{"formula": "CdMg4O5", "sg": "I-4m2", "case": "[001], [100] shear strain component = +2.25%", "xc": "PBEsol", "low-frequency dielectric constant": 7.1}